compound  symmetry  theory  E − E(P42/nmc) [meV per atom]
ZrS2 (zirconium(IV) sulfide)  I4_1/amd  PET-OMAD-S (machine-learned potential)  -89.36